{"formula": "trigonal TaWCSi", "sg": "P3m1, no. 156", "xc": "PET-MAD-S 1.6 (machine-learned potential)", "bulk modulus B_0 [GPa]": 233}